DFT results

B1 lead sulfide, Mn<sub>Pb</sub> defect | DFT-HSE06 (remark: this method missed its lab check) | only stable charge state 0.00 e
amorphous In-Ga oxide (In:Ga = 1:2), O atom (bonded to 1 In and 2 Ga; 2.64 Å from the defect) at an O vacancy (charge +2; the missing O was bonded to 1 In and 2 Ga; nearest metals Ga at 1.7 Å, Ga at 2.0 Å, In at 2.5 Å, Ga at 3.0 Å and Ga at 3.0 Å) | DFT-r2SCAN (remark: not checked against measurements; a learned potential made the glass; without the cell's charged background, about 0.2 eV higher per unit of positive charge; with the core hole its sign may differ) | initial-state O 1s binding energy relative to the average for oxygen in the defect-free film 0.14 eV | initial-state O 1s core-level shift (CLS) from the same atom's binding energy in the pristine structure 0.19 eV
clean monoclinic HfO<sub>2</sub>(001), ordered monolayer of the carboxylic acid C8H8O2 (R-COOH → RCOO* + H*, R = benzyl, H* on a surface anion) | optB88-vdW on rev-vdW-DF2 geometries (remark: not checked against measurements; the surface may rebuild to a lower form; a small difference, which magnifies errors; at one density or more, includes a rearrangement of the surface) | differential reaction energy per molecule from 2.53 to 3.79 molecules/nm² (negative = favorable) -2.6 eV
non-crystalline In-Ga oxide of metal composition In:Ga = 1:1, O atom (bonded to 1 In and 2 Ga; 2.92 Å from the defect) at an O vacancy with one H 2.1 Å away (charge -1; as H on metal; the missing O was bonded to 1 In and 2 Ga; the metals nearest to the vacant site are Ga at 1.4 Å, In at 1.7 Å, Ga at 2.5 Å, Ga at 3.4 Å and Ga at 3.4 Å) | DFT-r2SCAN (remark: not checked against measurements; a learned potential made the glass; the structure isn't a minimum in HSE06; metals trap two of the electrons, and in HSE06 such forms are almost never as stable as charge +1; without the cell's charged background, about 0.2 eV higher per unit of positive charge; with the core hole its sign may differ) | initial-state O 1s binding energy relative to the average for oxygen in the defect-free film -0.12 eV | initial-state O 1s core-level shift (CLS) from the same atom's binding energy in the pristine structure -0.13 eV
Ru(10-10) whose terrace holds 1.1 F atoms per nm², etch step *RuO + *F → RuOF(g) (the Ru is an adatom, and takes F from the terrace), 0.92 nm² cell | r2SCAN+rVV10 (remark: its electronic state is in doubt; r2SCAN+rVV10's magnetism here may be an artefact; the open-shell product is less sure) | zero-point contribution to ΔE<sub>rxn</sub> to the separated products -0.04 eV
ruthenium dioxide (RuO<sub>2</sub>) [P4<sub>2</sub>/mnm, tetragonal], diffusion of interstitial Ar, at the highest saddle for diffusion along [001], Ar next to 6 O and 6 Ru | DFT-r2SCAN (remark: run without spin, though r2SCAN would give the crystal moments) | lower vibrational energy ħω of Ar perpendicular to the migration path (host atoms fixed) 40 meV | ħω of Ar (stiffer of two modes perpendicular to the path, fixed host) 49 meV
adsorbed B<sub>2</sub>H<sub>6</sub> on rutile SnO<sub>2</sub>(110) after fluorination to 4.7 terminal plus 4.7 bridging F per nm², coverage 0.78 per nm², intact | r2SCAN+rVV10 (remark: at best metastable, as a reacted form is lower in r2SCAN+rVV10) | surface deformation energy 0.01 eV | molecular deformation energy on adsorption 0.00 eV | E<sub>int</sub> between the deformed adsorbate and surface -0.29 eV | ΔE<sub>c</sub>,nl on adsorption (nonlocal dispersion term) -0.16 eV
amorphous InGaZnO4 with 6.9 OH per nm², reaction O-H* + SiH2I2 → O-SiH2I* + HI (first ligand exchange), 1.16 nm² cell | r2SCAN+rVV10 (remark: one patch of a glass that a learned potential made; the saddle covers only part of the step) | zero-point correction to the activation barrier (from an intermediate) -0.12 eV | ZPE correction to the TS energy (relative to separated reactants) 0.02 eV
aqueous cleavage of the Si-Ge bond of SiH-Ge at a corner of a ten-atom cage cut from silicon and capped with H, as on a (111) face, with Si elsewhere (a cluster model of SiGe) by F⁻, 3 further explicit waters, etchant at 1 mol/L, associative path | r2SCAN-D4/SMD//B3LYP-D4 (remark: this method missed its lab check; ωB97M-V's barriers for Ge and SiGe are far above those from measured etch rates) | largest free energy barrier at 25 °C measured from the reactants or any preceding minimum 88.6 kJ mol⁻¹ | log₁₀(k<sub>TST</sub>/s⁻¹) per bond (25 °C, [etchant] = 1 M) -2.7
Si-terminated HfSi(210) (lattice constants b < c < a) with adsorbed SiH<sub>3</sub>SiH<sub>2</sub>SiH<sub>2</sub> | optB88-vdW//rev-vdW-DF2 (remark: the same calculation in rev-vdW-DF2 missed its lab check; an adsorbate has partly split) | formation energy ΔE<sub>f</sub> with respect to gaseous SiH<sub>4</sub> and H<sub>2</sub> -2.14 eV
the reaction Mo((CH3)3CN)2(N(CH3)2)2* → Mo((CH3)3CN)2(CH3NCH2)(N(CH3)2)* + H* on Mo(110) precovered with 4.6 CO per nm², 1.75 nm² cell | harmonic transition-state theory on rev-vdW-DF2 (remark: this method missed its lab check on clean surfaces' barriers; any barrier to entering the layer is left out; may be too fast, as any rise to the separated fragments isn't counted) | log10(reaction probability per collision from the gas) at 300 °C, site blocking by the layer ignored 0.0
elementary step SiH<sub>3</sub>N(CH<sub>3</sub>)<sub>2</sub>* → SiH<sub>2</sub>N(CH<sub>3</sub>)<sub>2</sub>* + H* on RuSi(110) (CsCl structure, Ru/Si termination) precovered with 7.2 Cl nm⁻², 0.97 nm² cell | optB88-vdW//rev-vdW-DF2 (remark: the same calculation in rev-vdW-DF2 missed its lab check on clean surfaces' barriers; the barrier may be too high, as the path starts above the reactants' lowest state; the surface itself rearranges; the layer rearranges into a higher form than its reference, and a lower one may exist) | E<sub>TS</sub> relative to the gas-phase reactant -0.58 eV | transition-state destabilization relative to the clean surface, both energies referenced to the gas (positive = less stable) 1.26 eV
ordered GeSe<sub>0.75</sub>S<sub>0.25</sub> [P-1, triclinic], Mg<sub>i</sub> defect, an ordered alloy, with the pure elements as reservoirs | rev-vdW-DF2 with HSE06 band edges (remark: a lower state may be missing; not checked against measurements) | formation energy with the Fermi level at midgap 0.05 eV | equilibrium charge state for a mid-gap Fermi level 2 e
gas-phase reaction TaBr<sub>3</sub>Cl<sub>2</sub> + HCl → TaBr<sub>2</sub>Cl<sub>3</sub> + HBr | ωB97M-V//ωB97X-D3(BJ) (remark: this method missed its lab check on transition metals' reaction enthalpies) | enthalpy of reaction at 298 K -3.2 kJ mol⁻¹ | Δ<sub>r</sub>G(100 °C, 1 bar) -7.5 kJ mol⁻¹ | Δ<sub>r</sub>G(200 °C, 1 bar) -8.8 kJ mol⁻¹ | Δ<sub>r</sub>G(300 °C, 1 bar) -10.0 kJ mol⁻¹ | Δ<sub>r</sub>G(400 °C, 1 bar) -11.3 kJ mol⁻¹
cobalt disilicide (CoSi<sub>2</sub>) [Fm-3m, cubic], diffusion of interstitial Ar, at rest Ar takes a site of Co and pushes that atom out, at the highest saddle for diffusion in three dimensions, Ar next to 8 Si and 2 Co, host Co displaced off the lattice sites | DFT-r2SCAN | lowest of the three local vibrational mode energies of Ar (host atoms fixed) 23 meV | ħω_2 of Ar in the frozen host (ω<sub>1</sub> ≤ ω<sub>2</sub> ≤ ω<sub>3</sub>) 27 meV | highest Ar vibrational frequency ħω in the rigid-lattice approximation 30 meV
Pb adatom on Ir(111) | r2SCAN+rVV10 | shortest distance to an Ir atom at the transition state of the lowest-barrier hop 2.72 Å | height h at the TS of the most favorable hop, above the top atom of the clean surface 2.35 Å | Bader charge at the saddle point of the lowest-barrier hop 0.65 e | absolute Hirshfeld spin moment of the adatom at the saddle point of the easiest hop 0.00 μ_B